First-principles data

At the DFT-PBEsol level, polar orthorhombic (Pca21) ZrO$_{2}$ with Cr on 18.8% of the cation sites and compensating vacancies on 4.69% of the O sites (stress-free, one Zr$_{26}$Cr$_{6}$O$_{61}$ SQS, monodomain, 1 = long axis, 3 = polarization direction with fluorite as the nonpolar reference) (remark: not checked against measurements) shows a piezoelectric strain coefficient d$_{33}$ of -6.1 pm/V, a piezoelectric strain coefficient d$_{31}$ of 0.9 pm/V, a piezoelectric strain coefficient d$_{32}$ of -2.1 pm/V, a piezoelectric strain coefficient d$_{15}$ of -5.8 pm/V, a piezoelectric strain coefficient d$_{24}$ of 6.6 pm/V and a clamped-film piezoelectric coefficient d33,f along c of -6.19 pm/V. At the DFT-r2SCAN level, polar orthorhombic (Pca21) ZrO2 with Y on 6.25% of the cation sites, Ti on 3.12% of the cation sites and compensating vacancies on 1.56% of the O sites (stress-free, one quasi-random Zr29Y2TiO63 cell, single domain, axis 1 the long one and 3 along the polarization as counted from fluorite) (remark: not checked against measurements; uncertain, as one strain is very soft; functionals disagree widely) shows a piezoelectric strain coefficient d$_{33}$ of -1.8 pm/V. At the r2SCAN+rVV10 level, polar orthorhombic (Pca21) Hf$_{0.5}$Zr$_{0.5}$O$_{2}$ with Pb on 6.25% of the cation sites and compensating vacancies on 3.12% of the O sites (stress-free, one Hf$_{15}$Zr$_{15}$Pb$_{2}$O$_{62}$ SQS, monodomain, 1 = long axis, 3 = polarization direction with fluorite as the nonpolar reference) (remark: not checked against measurements) shows a piezoelectric strain coefficient d$_{33}$ of -2.0 pm/V, a piezoelectric strain coefficient d$_{31}$ of -2.7 pm/V, a piezoelectric strain coefficient d$_{32}$ of -3.6 pm/V, a piezoelectric strain coefficient d$_{15}$ of -2.8 pm/V, a piezoelectric strain coefficient d$_{24}$ of 7.1 pm/V and a clamped-film piezoelectric coefficient d33,f along c of -3.97 pm/V. According to DFT-PBEsol, Zn and Ta co-doped wurtzite AlN (33.3% and 16.7% of cation sites, respectively) (zero pressure, one Al$_{24}$Zn$_{16}$Ta$_{8}$N$_{48}$ SQS, single-domain state) (remark: the same calculation in r2SCAN+rVV10 missed its lab check; linear only in small strains) has a piezoelectric strain coefficient d$_{33}$ of 16.4 pm/V, a piezoelectric strain coefficient d$_{31}$ of -5.3 pm/V, a piezoelectric strain coefficient d$_{15}$ of -3.1 pm/V and a clamped-film piezoelectric coefficient d33,f along c of 10.74 pm/V. According to DFT-PBEsol, Be and Si co-doped wurtzite AlN (25% and 25% of cation sites, respectively) (zero pressure, one Al$_{24}$Be$_{12}$Si$_{12}$N$_{48}$ SQS, single-domain state) (remark: the same calculation in r2SCAN+rVV10 missed its lab check) has a piezoelectric strain coefficient d$_{33}$ of 4.1 pm/V, a piezoelectric strain coefficient d$_{31}$ of -1.6 pm/V, a piezoelectric strain coefficient d$_{15}$ of -1.8 pm/V and a clamped-film piezoelectric coefficient d33,f along c of 3.20 pm/V. At the DFT (LDA) level, Mg and Mo co-doped wurtzite GaN (6.25% and 2.08% of cation sites, respectively) (zero pressure, one Ga$_{44}$Mg$_{3}$MoN$_{48}$ SQS, single-domain state) (remark: the same calculation in r2SCAN+rVV10 missed its lab check) shows a piezoelectric strain coefficient d$_{33}$ of 3.4 pm/V, a piezoelectric strain coefficient d$_{31}$ of -1.7 pm/V, a piezoelectric strain coefficient d$_{15}$ of -3.4 pm/V and a clamped-film piezoelectric coefficient d33,f along c of 2.48 pm/V. According to DFT (LDA), Mg and Nb co-doped wurtzite GaN (16.7% and 8.33% of cation sites, respectively) (zero pressure, one Ga$_{36}$Mg$_{8}$Nb$_{4}$N$_{48}$ SQS, single-domain state) (remark: the same calculation in r2SCAN+rVV10 missed its lab check) has a piezoelectric strain coefficient d$_{33}$ of 5.3 pm/V, a piezoelectric strain coefficient d$_{31}$ of -2.3 pm/V, a piezoelectric strain coefficient d$_{15}$ of -3.7 pm/V and a clamped-film piezoelectric coefficient d33,f along c of 3.71 pm/V. According to DFT-PBEsol, polar orthorhombic (Pca21) HfO$_{2}$ with Fe on 6.25% of the cation sites and compensating vacancies on 1.56% of the O sites (stress-free, one Hf$_{30}$Fe$_{2}$O$_{63}$ SQS, monodomain, 1 = long axis, 3 = polarization direction with fluorite as the nonpolar reference) (remark: not checked against measurements) has a piezoelectric strain coefficient d$_{33}$ of -2.4 pm/V, a piezoelectric strain coefficient d$_{31}$ of -5.3 pm/V, a piezoelectric strain coefficient d$_{32}$ of -2.3 pm/V, a piezoelectric strain coefficient d$_{15}$ of -4.4 pm/V, a piezoelectric strain coefficient d$_{24}$ of 7.4 pm/V and a clamped-film piezoelectric coefficient d33,f along c of -4.49 pm/V. According to DFT-r2SCAN, wurtzite AlN with Mg on 16.7% of the cation sites and Ti on 16.7% of the cation sites (stress-free, one quasi-random Al32Mg8Ti8N48 cell, single domain) (remark: the same calculation in r2SCAN+rVV10 missed its lab check) has a piezoelectric strain coefficient d$_{33}$ of 10.4 pm/V, a piezoelectric strain coefficient d$_{31}$ of -3.8 pm/V, a piezoelectric strain coefficient d$_{15}$ of -2.1 pm/V and a clamped-film piezoelectric coefficient d33,f along c of 6.98 pm/V. According to DFT (LDA), w-Zn$_{0.67}$Mg$_{0.33}$O with 4.17% Zr and 4.17% compensating vacancies on the cation sublattice (zero pressure, one Zn$_{28}$Mg$_{16}$Zr$_{2}$O$_{48}$ SQS, single-domain state) (remark: the same calculation in r2SCAN+rVV10 missed its lab check) has a piezoelectric strain coefficient d$_{33}$ of 33.1 pm/V, a piezoelectric strain coefficient d$_{31}$ of -12.7 pm/V, a piezoelectric strain coefficient d$_{15}$ of -9.0 pm/V and a clamped-film piezoelectric coefficient d33,f along c of 13.19 pm/V. At the DFT (LDA) level, Si-doped, O-deficient polar orthorhombic Pca2_1 ZrO$_{2}$ with Si on 6.25% of cation sites and uncompensated vacancies on 1.56% of O sites (stress-free, one Zr$_{30}$Si$_{2}$O$_{63}$ SQS, monodomain, 1 = long axis, 3 = polarization direction with fluorite as the nonpolar reference) (remark: not checked against measurements) shows a piezoelectric strain coefficient d$_{33}$ of -3.6 pm/V, a piezoelectric strain coefficient d$_{31}$ of -0.8 pm/V, a piezoelectric strain coefficient d$_{32}$ of -1.8 pm/V, a piezoelectric strain coefficient d$_{15}$ of -1.4 pm/V, a piezoelectric strain coefficient d$_{24}$ of 13.3 pm/V and a clamped-film piezoelectric coefficient d33,f along c of -4.53 pm/V. According to DFT-HSE06, polar orthorhombic (Pca21) ZrO$_{2}$ with Sr on 9.38% of the cation sites and compensating vacancies on 4.69% of the O sites (stress-free, one Zr$_{29}$Sr$_{3}$O$_{61}$ SQS, monodomain, 1 = long axis, 3 = polarization direction with fluorite as the nonpolar reference) (remark: not checked against measurements; the polar phase is strongly distorted) has a piezoelectric strain coefficient d$_{33}$ of -2.3 pm/V, a piezoelectric strain coefficient d$_{31}$ of -0.3 pm/V, a piezoelectric strain coefficient d$_{32}$ of -2.8 pm/V, a piezoelectric strain coefficient d$_{15}$ of 1.6 pm/V, a piezoelectric strain coefficient d$_{24}$ of 9.4 pm/V and a clamped-film piezoelectric coefficient d33,f along c of -3.30 pm/V. According to DFT-r2SCAN, wz-AlN containing Mg and Hf at overall cation-site fractions of 25% and 25%, with both dopants limited to every other (0001) cation layer (σ = 0, Al$_{24}$Mg$_{12}$Hf$_{12}$N$_{48}$ supercell, monodomain) (remark: the same calculation in r2SCAN+rVV10 missed its lab check) has a piezoelectric strain coefficient d$_{33}$ of 17.3 pm/V, a piezoelectric strain coefficient d$_{31}$ of -6.5 pm/V, a piezoelectric strain coefficient d$_{15}$ of -4.2 pm/V and a clamped-film piezoelectric coefficient d33,f along c of 9.77 pm/V. According to DFT-PBEsol, Sn-doped, O-deficient polar orthorhombic Pca2_1 HfO$_{2}$ with Sn on 3.12% of cation sites and uncompensated vacancies on 1.56% of O sites (stress-free, one Hf$_{31}$SnO$_{63}$ SQS, monodomain, 1 = long axis, 3 = polarization direction with fluorite as the nonpolar reference) (remark: not checked against measurements) has a piezoelectric strain coefficient d$_{33}$ of -1.7 pm/V, a piezoelectric strain coefficient d$_{31}$ of -2.9 pm/V, a piezoelectric strain coefficient d$_{32}$ of -2.4 pm/V, a piezoelectric strain coefficient d$_{15}$ of -3.0 pm/V, a piezoelectric strain coefficient d$_{24}$ of 7.8 pm/V and a clamped-film piezoelectric coefficient d33,f along c of -3.33 pm/V. At the r2SCAN+rVV10 level, wurtzite AlN with Be on 4.17% of the cation sites and Hf on 4.17% of the cation sites (stress-free, one quasi-random Al44Be2Hf2N48 cell, single domain) (remark: this method missed its lab check) shows a piezoelectric strain coefficient d$_{33}$ of 6.2 pm/V, a piezoelectric strain coefficient d$_{31}$ of -2.5 pm/V, a piezoelectric strain coefficient d$_{15}$ of -2.4 pm/V and a clamped-film piezoelectric coefficient d33,f along c of 4.62 pm/V. At the DFT-HSE06 level, wurtzite Al$_{0.67}$Sc$_{0.33}$N:Zn (18.8% of cation sites) with compensating N vacancies (6.25% of N sites) (zero pressure, one Al$_{23}$Sc$_{16}$Zn$_{9}$N$_{45}$ SQS, single-domain state) (remark: the same calculation in r2SCAN+rVV10 missed its lab check) shows a piezoelectric strain coefficient d$_{33}$ of 27.8 pm/V, a piezoelectric strain coefficient d$_{31}$ of -9.5 pm/V, a piezoelectric strain coefficient d$_{15}$ of -1.8 pm/V and a clamped-film piezoelectric coefficient d33,f along c of 14.60 pm/V. At the DFT (LDA) level, ZrO$_{2}$ (Pca2₁) doped with Ti at 9.38% of the cation sublattice (stress-free, one Zr$_{29}$Ti$_{3}$O$_{64}$ SQS, monodomain, 1 = long axis, 3 = polarization direction with fluorite as the nonpolar reference) (remark: not checked against measurements) shows a piezoelectric strain coefficient d$_{33}$ of -4.8 pm/V, a piezoelectric strain coefficient d$_{31}$ of -6.1 pm/V, a piezoelectric strain coefficient d$_{32}$ of -3.3 pm/V, a piezoelectric strain coefficient d$_{15}$ of -6.0 pm/V, a piezoelectric strain coefficient d$_{24}$ of 9.0 pm/V and a clamped-film piezoelectric coefficient d33,f along c of -7.35 pm/V. At the DFT-PBEsol level, polar orthorhombic (Pca21) Hf$_{0.5}$Zr$_{0.5}$O$_{2}$ with Co on 3.12% of the cation sites and compensating vacancies on 1.56% of the O sites (stress-free, one Zr$_{16}$Hf$_{15}$CoO$_{63}$ SQS, monodomain, 1 = long axis, 3 = polarization direction with fluorite as the nonpolar reference) (remark: not checked against measurements) shows a piezoelectric strain coefficient d$_{33}$ of -2.0 pm/V, a piezoelectric strain coefficient d$_{31}$ of -2.5 pm/V, a piezoelectric strain coefficient d$_{32}$ of -2.8 pm/V, a piezoelectric strain coefficient d$_{15}$ of -3.0 pm/V, a piezoelectric strain coefficient d$_{24}$ of 8.8 pm/V and a clamped-film piezoelectric coefficient d33,f along c of -3.72 pm/V. According to DFT-r2SCAN, Sc-substituted polar orthorhombic HfO$_{2}$ with Sc on 6.25% of cation sites, having compensating vacancies on 1.56% and uncompensated vacancies on 3.12% of its O sites (stress-free, one Hf$_{30}$Sc$_{2}$O$_{61}$ SQS, monodomain, 1 = long axis, 3 = polarization direction with fluorite as the nonpolar reference) (remark: not checked against measurements) has a piezoelectric strain coefficient d$_{33}$ of -2.2 pm/V, a piezoelectric strain coefficient d$_{31}$ of -3.1 pm/V, a piezoelectric strain coefficient d$_{32}$ of -1.5 pm/V, a piezoelectric strain coefficient d$_{15}$ of -3.2 pm/V, a piezoelectric strain coefficient d$_{24}$ of 6.5 pm/V and a clamped-film piezoelectric coefficient d33,f along c of -3.58 pm/V. According to DFT (LDA), wurtzite Ga0.75Sc0.25N with Gd on 16.7% of the cation sites (stress-free, one quasi-random Ga28Sc12Gd8N48 cell, single domain) (remark: the same calculation in r2SCAN+rVV10 missed its lab check) has a piezoelectric strain coefficient d$_{33}$ of 23.9 pm/V, a piezoelectric strain coefficient d$_{31}$ of -9.4 pm/V, a piezoelectric strain coefficient d$_{15}$ of -4.6 pm/V and a clamped-film piezoelectric coefficient d33,f along c of 11.69 pm/V. According to DFT (LDA), polar orthorhombic (Pca21) Hf$_{0.5}$Zr$_{0.5}$O$_{2}$ with Ho on 6.25% of the cation sites and compensating vacancies on 1.56% of the O sites (stress-free, one Hf$_{15}$Zr$_{15}$Ho$_{2}$O$_{63}$ SQS, monodomain, 1 = long axis, 3 = polarization direction with fluorite as the nonpolar reference) (remark: not checked against measurements) has a piezoelectric strain coefficient d$_{33}$ of -3.1 pm/V, a piezoelectric strain coefficient d$_{31}$ of -0.1 pm/V, a piezoelectric strain coefficient d$_{32}$ of -2.7 pm/V, a piezoelectric strain coefficient d$_{15}$ of -1.2 pm/V, a piezoelectric strain coefficient d$_{24}$ of 8.5 pm/V and a clamped-film piezoelectric coefficient d33,f along c of -4.05 pm/V. According to DFT-HSE06, HfO$_{2}$:(Sc,Nb) in the polar Pca2₁ phase, on 12.5% and 12.5% of cation sites respectively (stress-free, one Hf$_{24}$Sc$_{4}$Nb$_{4}$O$_{64}$ SQS, monodomain, 1 = long axis, 3 = polarization direction with fluorite as the nonpolar reference) (remark: not checked against measurements) has a piezoelectric strain coefficient d$_{33}$ of -1.6 pm/V, a piezoelectric strain coefficient d$_{31}$ of -7.2 pm/V, a piezoelectric strain coefficient d$_{32}$ of -1.8 pm/V, a piezoelectric strain coefficient d$_{15}$ of -5.8 pm/V, a piezoelectric strain coefficient d$_{24}$ of 6.2 pm/V and a clamped-film piezoelectric coefficient d33,f along c of -3.63 pm/V. At the DFT (LDA) level, lanthanum- and aluminum-doped Pca2_1 HfO$_{2}$ with the two dopants on 6.25% and 6.25% of the cation sites respectively and 3.12% of the O sites vacant for charge compensation (stress-free, one Hf$_{28}$La$_{2}$Al$_{2}$O$_{62}$ SQS, monodomain, 1 = long axis, 3 = polarization direction with fluorite as the nonpolar reference) (remark: not checked against measurements; the polar phase is strongly distorted) shows a piezoelectric strain coefficient d$_{33}$ of -2.6 pm/V, a piezoelectric strain coefficient d$_{31}$ of 1.6 pm/V, a piezoelectric strain coefficient d$_{32}$ of -5.3 pm/V, a piezoelectric strain coefficient d$_{15}$ of -1.7 pm/V, a piezoelectric strain coefficient d$_{24}$ of 11.4 pm/V and a clamped-film piezoelectric coefficient d33,f along c of -3.98 pm/V. At the r2SCAN+rVV10 level, Hf$_{0.5}$Zr$_{0.5}$O$_{2}$ (Pca2₁) doped with Ce at 25% of the cation sublattice (stress-free, one Hf$_{12}$Zr$_{12}$Ce$_{8}$O$_{64}$ SQS, monodomain, 1 = long axis, 3 = polarization direction with fluorite as the nonpolar reference) (remark: not checked against measurements; functionals disagree widely) shows a piezoelectric strain coefficient d$_{33}$ of -2.6 pm/V and a clamped-film piezoelectric coefficient d33,f along c of -3.45 pm/V.